Computed values

According to r2SCAN+rVV10//rev-vdW-DF2, the surface reaction H2O(ads) → OH(ads) + H(ads) on Cp-covered Mo(321) (2.4 Cp nm⁻²) (supercell area of 1.67 nm²) (remark: the same calculation in rev-vdW-DF2 missed its lab check on clean surfaces' barriers; the layer has a lower arrangement that the search missed; any barrier to entering the layer is left out) has an apparent activation barrier, referenced to the gas-phase reactant of -0.30 eV.

According to RPBE//rev-vdW-DF2, C2H6* → 2 CH3* on Si-terminated Mo5Si3(110) has an apparent activation barrier, referenced to the gas-phase reactant of 2.62 eV.

At the optB88-vdW//rev-vdW-DF2 level, the SiH3N(CH3)2* → SiH2N(CH3)2* + H* step on IrSi(011) with Si termination, axes b < a < c, and 7.6 Cl per nm² preadsorbed (supercell area of 1.57 nm²) (remark: the same calculation in rev-vdW-DF2 missed its lab check on clean surfaces' barriers; the layer rearranges into a higher form than its reference, and a lower one may exist; any barrier to entering the layer is left out) shows an apparent activation barrier, referenced to the gas-phase reactant of 0.01 eV.

At the rev-vdW-DF2 level, the reaction (CH3)2NNH2* → N(CH3)2* + NH2* on Rh(111) precovered with 2.5 Me-amd per nm² (1.57 nm² cell, Me-amd: N,N'-dimethylacetamidinate) (remark: this method missed its lab check on clean surfaces' barriers; any barrier to entering the layer is left out) shows an apparent activation barrier, referenced to the gas-phase reactant of -0.64 eV.

At the rev-vdW-DF2 level, the reaction Al(EtCp)Cl2* → Al(EtCp)Cl* + Cl* on Al/Ru-terminated RuAl(110) (remark: this method missed its lab check) shows an apparent activation barrier, referenced to the gas-phase reactant of -3.04 eV.

At the RPBE//rev-vdW-DF2 level, dissociation of adsorbed NbI5 into NbI4* and I* on Si-terminated NbSi2(10-12) bearing 3.3 N(CH3)2 per nm² (supercell area of 1.53 nm²) (remark: the barrier may be too high, as the path starts above the reactants' lowest state; the saddle has no imaginary mode on a rigid slab; the surface itself rearranges; the layer rearranges into a higher form than its reference, and a lower one may exist; the search may have missed a lower arrangement of the layer) shows an apparent activation barrier, referenced to the gas-phase reactant of 1.61 eV and a transition-state energy relative to that on the clean surface, both referenced to the gas phase of 2.86 eV.

According to rev-vdW-DF2, the reaction Cu(hfac)(vtms)* → Cu(hfac)* + vtms* on Al-terminated θ-CuAl2(001) precovered with 13.7 H per nm² (1.83 nm² cell, hfac: hexafluoroacetylacetonate, vtms: vinyltrimethylsilane, SiC5H12) (remark: this method missed its lab check on clean surfaces' barriers; the barrier may be far too high, as the path may not begin at the reactant's lowest pose; the saddle has no imaginary mode on a rigid slab; the surface itself rearranges; the layer rearranges into a higher form than its reference, and a lower one may exist; may include a further rebuilding of the surface; further bonds break past the saddle) has an apparent activation barrier, referenced to the gas-phase reactant of -1.34 eV.

According to r2SCAN+rVV10//rev-vdW-DF2, Si3H8* dissociation to SiH3SiH2SiH2* + H* over F-precovered (15.4 nm⁻²), Si-terminated C54-TiSi2(111) (supercell area of 1.36 nm²) (remark: the same calculation in rev-vdW-DF2 missed its lab check on clean surfaces' barriers; the layer has a lower arrangement that the search missed; the surface itself rearranges; counts from the reactant's rearranged layer; may include a further rebuilding of the surface) has an apparent activation barrier, referenced to the gas-phase reactant of 1.15 eV.

At the r2SCAN+rVV10//rev-vdW-DF2 level, the reaction Ru(cod)(CO)3* → Ru(cyclo[CCH2CH2CHCHCH2CH2CH])(CO)3* + H* on Ru(0001) precovered with 7.5 O per nm² (1.59 nm² cell, cod: 1,5-cyclooctadiene) (remark: the same calculation in rev-vdW-DF2 missed its lab check on clean surfaces' barriers) shows an apparent activation barrier, referenced to the gas-phase reactant of -2.91 eV and a transition-state energy relative to that on the clean surface, both referenced to the gas phase of 1.53 eV.

At the r2SCAN+rVV10//rev-vdW-DF2 level, the reaction SiCl4* → SiCl3* + Cl* on Si-terminated CoSi2(111) precovered with 9.0 Cl per nm² (1.12 nm² cell) (remark: the same calculation in rev-vdW-DF2 missed its lab check on clean surfaces' barriers; the barrier may be too high, as the path starts above the reactants' lowest state; the saddle has no imaginary mode on a rigid slab; the surface itself rearranges; the layer rearranges into a higher form than its reference, and a lower one may exist; may include a further rebuilding of the surface; the saddle is mainly another motion than the bond's breaking) shows an apparent activation barrier, referenced to the gas-phase reactant of 3.67 eV and a transition-state energy relative to that on the clean surface, both referenced to the gas phase of 3.03 eV.

At the r2SCAN+rVV10//rev-vdW-DF2 level, the elementary step SiH3N(CH3)2* → N(CH3)2* + SiH3* on the Si-terminated tetragonal MoSi2(112) slab bearing 6.5 Br per nm² (supercell area of 1.24 nm²) (remark: the same calculation in rev-vdW-DF2 missed its lab check on clean surfaces' barriers; the layer has a lower arrangement that the search missed; the barrier may be too high, as the path starts above the reactants' lowest state; the surface itself rearranges) shows an apparent activation barrier, referenced to the gas-phase reactant of 1.45 eV and a transition-state energy relative to that on the clean surface, both referenced to the gas phase of 2.33 eV.

According to RPBE//rev-vdW-DF2, H transfer to the surface (SiH2Cl2* → SiHCl2* + H*) on the Si-terminated (112) slab of tetragonal WSi2 with a preadsorbed Cl layer of 8.0 atoms nm⁻² (supercell area of 1.24 nm²) (remark: the layer has a lower arrangement that the search missed; the surface itself rearranges; counts from the reactant's rearranged layer; the top may be too high, as its layer is in a higher form than the reactant's; may include a further rebuilding of the surface) has an apparent activation barrier, referenced to the gas-phase reactant of 3.24 eV and a transition-state energy relative to that on the clean surface, both referenced to the gas phase of 2.76 eV.